Calculated properties

r²SCAN gives MgAlNbWN4 (Pbcm) a ρ of 8.35 g/cm^3, an energy relative to the most stable decomposition products of 71 meV/atom and an energy of cohesion of 6.07 eV atom⁻¹.
r²SCAN+U gives Co1 Ir1 O3 (P$\bar{4}$2$_{1}$m, No. 113) a magnetization M of 0.02 μ_B/atom.
G0W0 with the Bethe-Salpeter equation (from r²SCAN) predicts that ferroelectric tin hypothiodiphosphate (remark: estimated for the indirect exciton, with the direct one at 3.11 eV) has a computed E$_{g}$^opt (G0W0+BSE) of 3.02 eV.
HSE predicts that Cr4 K4 Se1 Te7 (P3m1, No. 156) has a computed energy gap of 0.95 eV.
r²SCAN+rVV10 gives zinc hexathiohypodiphosphate (Zn$_{2}$P$_{2}$S$_{6}$) (C2/m, No. 12) a magnetization M of 0.00 μ_B/atom.
HSE gives Na7 Nb1 O6 (P2$_{1}$3, No. 198) a computed smallest direct gap of 3.46 eV and a computed band-gap energy (incl. SOC) of 3.46 eV.
r²SCAN predicts that O4 V3(100) (I4/mmm, No. 139) has a work function Φ of 3.00 eV.
r²SCAN+rVV10 predicts that Cd1 Ni2 Pb1(210) (Fm$\bar{3}$m, No. 225) (no spin) has a work function Φ of 3.92 eV.
r²SCAN predicts that ScCr2Co (F-43m) has a highest magnetic moment on any atom of 3.20 μB, a magnetization of 0.04 T and a Fermi-level spin polarization magnitude of 74 %.
HSE predicts that CrXeF6 (P21/c) has a computed energy gap of 3.46 eV.
r²SCAN+rVV10 predicts that LaW2As5 (P21/c) has an E$_{f}$ of -0.45 eV atom⁻¹.
r²SCAN gives Al4 As4 Ca1 S1 (Amm2, No. 38) a ρ of 3.46 g/cm^3, an energy relative to the most stable decomposition products of 87 meV/atom and an energy of cohesion of 3.99 eV atom⁻¹.